[r2SCAN with semicore states] amorphous In-Ga-Zn oxide (In:Ga:Zn = 2:3:1), Ga atom (bonded to 4 O at 1.83 to 1.88 Å) (the 3rd highest in coupling of 5 such), defect-free, quenched sample 3 (remark: such values missed their lab check; a learned potential made the glass): quadrupole interaction constant C_Q of the ⁷¹Ga nucleus = 15.6 MHz
[ωB97X-D3(BJ)] the transition state of the gas-phase protolysis WO(NH2)3F + NH3 → WO(NH2)4 + HF, singlet path: W···F separation in the bond undergoing cleavage = 2.92 Å, MBO of the breaking W–F bond = 0.18, H···N separation in the bond undergoing cleavage = 1.50 Å, MBO of the breaking H–N bond = 0.27, bond-forming W···N distance = 2.09 Å, MBO(W···N) for the bond being formed = 0.80
[DFT (r2SCAN)] Be-substituted AlAs (F-43m, 1.56% Be occupancy on the Al site, 3.4×10²⁰ cm⁻³), neutral dopants in a periodic supercell, undoped r2SCAN lattice parameters, without SOC (remark: the same calculation in HSE06 missed its lab check): calculated change in the gap between the host-like VBM and CBM on doping = -0.019 eV
[rev-vdW-DF2//r2SCAN+rVV10] 1 ML H on diamond(111), i.e. one H atom per top-layer C atom, etch step (*C)3CH + H2O(g) → (*C)2CH(OH) + *CH (H2O breaking the C-C back bond), 0.88 nm² slab model (remark: r2SCAN+rVV10 missed its lab check on barriers): intrinsic activation barrier (referenced to the adsorbed reactants) = 6.22 eV, energy of the transition state with respect to the infinitely separated reactants = 6.12 eV, reverse barrier = 0.75 eV, largest energy rise from any state to a later one on the reaction profile (overall barrier) = 6.22 eV
[r2SCAN+rVV10 with HSE06 band edges + a polaron self-interaction correction] In3AlAs4 (P-43m), palladium dopant on an indium site, ordered phase of the alloy (remark: spin-orbit coupling matters here, and is left out; less sure for a partly filled d or f shell; may be too deep; a charge may not be stable): (0/-1) level relative to the valence band maximum = 0.64 eV, (0/-1) level's depth below the conduction band minimum = 0.40 eV
[ωB97M-V/SMD//B3LYP-D4] In(OH)2(H2O)-PH2 + H2O2 reaction in water (In–P bond oxidation, cluster model of InP), no further explicit waters, etchant at 1 mol/L, an alternative to the lowest path found, multistep oxidation (remark: this method missed its lab check; the vibrations don't confirm a saddle; probably too high, as this functional overestimates saddles with a long O-O bond; the metal has fewer neighbors than in many solids, so may react far more easily than its film; the metal may hold too few waters; ωB97M-V's barriers on metals are below measured ones): Gibbs free energy barrier at 25 °C (largest rise from the reactants or any preceding minimum) = 132.8 kJ mol⁻¹
[hybrid DFT (HSE06)] an O vacancy near the interface of amorphous Y2O3 on amorphous SiO2, 0.2 Å into the amorphous SiO2 from interface 1, at a site bonded to 2 Si + 1 Y, Fermi level at the VBM of amorphous Y2O3, against O2 molecules (remark: one site in one model; not checked against measurements): formation energy for a defect charge of +1 = 4.81 eV, formation energy for a defect charge of 0 = 5.40 eV
[RPBE ΔSCF on r2SCAN+rVV10 geometries] Co(0001) (clean surface), C atom (bonded to N and 2 C, and to Co of the surface) of intact adsorbed benzotriazole, adsorbed at a surface density of 1.19 × 10¹⁴ per cm² (remark: its lab check passed, but had no case like this): binding energy of the C 1s photoemission line (zero at the Fermi level, calibrated using one measured line) = 285.37 eV
[RPBE ΔSCF on r2SCAN+rVV10 geometries] Al(111) (clean surface), O atom (bonded to 3 Al of the surface) of reacted H2O2 (split into H2O (on Al) and O (on Al)), adsorbed at a surface density of 0.91 × 10¹⁴ per cm² (remark: its lab check passed, but had no case like this; other products may be lower): binding energy of the O 1s photoemission line (zero at the Fermi level, calibrated using one measured line) = 530.95 eV
[r2SCAN+rVV10] hydroxylated wz-ZnO(0001) with 5.6 OH per nm² in bridging positions, gain peak (mostly the O-H stretch of weakly hydrogen-bonded OH bonded to three Zn) in the infrared difference spectrum (after less before, reacting groups only, field normal to the surface, 20 cm-1 line width) of the step O-H* + MoO2Cl2 → O-MoO2Cl* + HCl, A_cell = 1.1 nm² (remark: such values missed their lab check in r2SCAN+rVV10; the slab has an unscreened polarization field; the product may have lower forms): band position (harmonic approximation) = 3785 1/cm
[optB86b-vdW on r2SCAN geometries] Nb4N3 (I4/mmm), silver dopant on a niobium site, lowest of the nonequivalent sites, elemental-reference or zero-vacancy-energy bounds for the rich limits, equilibrium with other compounds disregarded (remark: not checked against measurements): heat of solution of bulk silver at the Nb-rich limit = 3.45 eV, heat of solution of bulk silver at the N-rich limit = 1.44 eV
[ωB97X-D3(BJ)] product complex for the gas-phase ligand-exchange reaction PtHCl(CO)2 + AlH3 → PtH2(CO)2 + AlH2Cl, multiplicity: singlet: entropy minus the summed entropies of the isolated reactants, all at 1 bar and 298 K = -154.0 J/(mol K), length of the additional Pt-Al bond between the two reactants = 2.49 Å, Mayer bond order of the extra platinum–aluminum bond connecting the two reactant fragments = 0.44, length of the additional Pt-H bond between the two reactants = 1.76 Å, Mayer bond order of the extra platinum–hydrogen bond connecting the two reactant fragments = 0.45, Hirshfeld fragment charge (first reactant) = 0.02 e